With GGA-PBEsol, we obtain for Pd substituting for Pt in MnCo3PtNi3 (Pmm2) (1 in 4) a DOS within ~0.4 eV of E<sub>F</sub> of 1.366 states/eV per atom, a near-E<sub>F</sub> spin polarization of -24.99 %, a total magnetic moment per cell of 39.01 μ_B and a largest on-site spin moment of 2.808 μ_B.
With r²SCAN+D3(BJ)-ATM, we obtain for trigonal mercury zinc telluride Hg<sub>2</sub>ZnTe<sub>3</sub>(11-20) (P3m1, trigonal) (9.0 Å thick layer) a theoretical minimum direct band gap of 1.248 eV.
With DFT-LDA, we obtain for monoclinic intermetallic Mg<sub>4</sub>Pt<sub>2</sub>Ga<sub>3</sub>(110) (C2/m, monoclinic) (8.1 Å thick layer) a DOS within ~0.2 eV of E<sub>F</sub> of 0.468 states/eV per atom.
With PET-MAD-S 1.6 (machine-learned potential), we obtain for a neutral vacant P site (VP) (next to 2 Al and 2 In) in tetragonal indium aluminum phosphide In<sub>2</sub>Al<sub>3</sub>P<sub>5</sub> (I-4m2, tetragonal) (30 atoms per supercell, pure elements as reference) an E<sub>form</sub> of 3.20 eV.
With PBEsol+D3(BJ), we obtain for tetragonal tin germanide SnGe<sub>4</sub> (I4<sub>1</sub>/a, tetragonal) (remark: doubtful: it includes the strain energy of another functional's geometry) a formation energy from the elements of 0.02 eV/atom.
Calculations on the (11-20) face of rhombohedral ZnGeN<sub>2</sub> (zinc germanium nitride) (R3m, rhombohedral) (8.0 Å thick layer) with DFT-LDA (remark: doubtful: it includes the strain energy of another functional's geometry) yield a specific surface energy of 1.48 J/m2.
With WC, we obtain for monoclinic manganese tin oxide Mn<sub>2</sub>Sn<sub>3</sub>O<sub>8</sub>(110) (C2/m, monoclinic) (10.5 Å thick layer) a magnetic moment per atom of 0.77 μ_B/atom.
Calculations on Ta7Mo (R-3m) with GGA-PBEsol yield a B<sub>0</sub> of 216 GPa.
With HLE17, we obtain for the (110) surface of Nb3V (Fm-3m) (4.5 Å film) a DOS within ~0.2 eV of E<sub>F</sub> of 1.591 states/eV per atom.
Calculations on monoclinic thallium rhenium bromide Tl<sub>2</sub>ReBr<sub>6</sub> (C2/m, monoclinic) with r²SCAN+rVV10 (remark: not the ground state; doubtful) yield a hole conductivity effective mass (directional harmonic mean) of 1.484 m_e.
Calculations on N at the O position (N<sub>O</sub>) (3-fold site) in trigonal barium hafnium vanadium oxide BaHfV<sub>2</sub>O<sub>8</sub> (P-3m1, trigonal) (x_N = 4.17%) with HSE (remark: doubtful) yield a theoretical width of the largest electronic gap close to E<sub>F</sub> of 2.239 eV.
Calculations on a neutral vacant S site (VS) (next to 1 Al, 2 Cd and 1 Cu) in monoclinic copper cadmium aluminum sulfide CuCdAlS<sub>3</sub> (Cm, monoclinic) (36 atoms/cell) with r²SCAN yield a theoretical width of the largest electronic gap close to E<sub>F</sub> of 0.930 eV and a theoretical highest occupied to lowest unoccupied eigenvalue gap of 0.930 eV.
With SOGGA, we obtain for orthorhombic lanthanum cobalt germanide LaCoGe<sub>2</sub>(001) (Cmcm, orthorhombic) (12.6 Å thick layer) a work function φ of 3.79 eV.
With GGA-PBEsol, we obtain for hexagonal intermetallic Ag<sub>3</sub>Zn<sub>3</sub>In (P6<sub>3</sub>/m, hexagonal) a lowest Γ-point phonon frequency excluding acoustic modes (imaginary reported as negative) of 63.17 cm⁻¹.
With HSE, we obtain for a (010) film of La5FeAg2 (about 12 Å thick (on the ordered crystal's own axes), with Y for the outermost La) a DOS within ~0.2 eV of E<sub>F</sub> of 0.778 states/eV per atom.
Calculations on a neutral Sn vacancy (4-fold site) in Sr2Rh4AgSn3 (P-4m2) (30-atom cell, from the pure elements) with r²SCAN yield an E<sub>form</sub> of 2.83 eV.
With r²SCAN+SOC, we obtain for Pd5Sn (Cmmm) (remark: doubtful: it includes the strain energy of another functional's geometry) a formation energy from the elements of -0.35 eV/atom.
Calculations on Y4HfN5 (I4/m) with GAM yield a mean atomic volume of 14.2 A^3/atom.
Calculations on a (001)-oriented film of intermetallic Ta<sub>2</sub>Rh<sub>2</sub>In (about 8 Å thick, orientation given in the ordered crystal's axes, with niobium in place of the outermost tantalum) with GGA-PBEsol yield a work function φ of 4.34 eV.
Calculations on the (001) surface of MoSi2O6 (C2/c) (9.7 Å film) with r²SCAN yield a specific surface energy of 1.80 J/m2.
With GGA-PBEsol, we obtain for monoclinic KNiCl<sub>3</sub> (potassium nickel trichloride) (C2/m, monoclinic) a highest Γ-point phonon frequency of the simulation cell of 341.4 cm⁻¹ and a largest on-site spin moment of 1.397 μ_B.
With HSE06+D3, we obtain for a freestanding sheet of monoclinic vanadium cadmium bromide V<sub>2</sub>CdBr<sub>6</sub> (C2/m, monoclinic) (2-layer) (remark: not the ground state) a magnetic moment per atom of 0.67 μ_B/atom.
With r²SCAN, we obtain for a neutral In-on-Ga antisite (site 1 of 2) in InGa2AlAs4 (Pm) (32-atom cell) a mean outward relaxation of the nearest neighbours around the defect of 0.133 Å and a maximum change in position of a host atom of 0.143 Å.
Calculations on monoclinic intermetallic Fe<sub>5</sub>CoPtNi<sub>5</sub> (Cm, monoclinic) with GGA-PBEsol yield a DOS within ~0.4 eV of E<sub>F</sub> of 0.998 states/eV per atom, a near-E<sub>F</sub> spin polarization of -43.90 %, a largest on-site spin moment of 2.665 μ_B and a ΔE<sub>mix</sub> vs. C2/m Fe<sub>5</sub>Pt<sub>2</sub>Ni<sub>5</sub> and C2/m Fe<sub>5</sub>Co<sub>2</sub>Ni<sub>5</sub> of -0.443 meV atom⁻¹.
With GGA-PBEsol, we obtain for a neutral Sb vacancy (next to 2 Se and 4 Te) in a sheet of Sb2SeTe2 (20-atom cell) (remark: doubtful) a work function φ of 4.85 eV.
Calculations on Al at the Pt position (AlPt) in rhombohedral calcium platinum silicide Ca<sub>2</sub>PtSi (R3m, rhombohedral) (1 out of 7) with BEEF-vdW yield a DOS within ~0.4 eV of E<sub>F</sub> of 0.658 states/eV per atom.
Calculations on HfTi2Sb (P21/m) with r²SCAN yield a mean atomic volume of 19.5 A^3/atom.
With r²SCAN, we obtain for orthorhombic TaO<sub>2</sub>F (tantalum dioxyfluoride) (Imma, orthorhombic) a cell parameter a of 5.615 Å, a b-axis length of 7.665 Å and a unit-cell parameter c of 5.638 Å.
Calculations on monoclinic intermetallic Co<sub>3</sub>Pt<sub>4</sub>Ni<sub>2</sub> (C2/m, monoclinic) with MACE-MPA-0 (machine-learned potential) yield a lowest Γ-point phonon frequency excluding acoustic modes (imaginary reported as negative) of 81.64 cm⁻¹.
Calculations on monoclinic intermetallic Mn<sub>3</sub>FePt<sub>4</sub>Ni<sub>5</sub> (Cm, monoclinic) with GGA-PBEsol (remark: not the ground state) yield a DOS within ~0.4 eV of E<sub>F</sub> of 1.002 states/eV per atom, a near-E<sub>F</sub> spin polarization of 4.68 %, a largest on-site spin moment of 3.251 μ_B and a ΔE<sub>mix</sub> vs. I4/m Fe<sub>4</sub>Pt<sub>4</sub>Ni<sub>5</sub> and I4/m Mn<sub>4</sub>Pt<sub>4</sub>Ni<sub>5</sub> of 0.051 meV atom⁻¹.
With r²SCAN, we obtain for a neutral native N interstitial (N<sub>i</sub>) in rhombohedral yttrium scandium nitride YScN<sub>2</sub> (R3m, rhombohedral) (48 atoms/cell) a theoretical highest occupied to lowest unoccupied eigenvalue gap of 0.000 eV.
Calculations on Zr at the La position (ZrLa) (15-fold site) in monoclinic intermetallic LaPtSn<sub>2</sub> (P2<sub>1</sub>/m, monoclinic) (1 out of 8) with r²SCAN yield a cell parameter a of 4.651 Å, a b-axis length of 9.461 Å, a unit-cell parameter c of 9.195 Å, a ⟨d⟩ from the doped site to its 15 NNs of 3.333 Å and a per-atom volume change ΔV/V<sub>0</sub> of -1.500 %.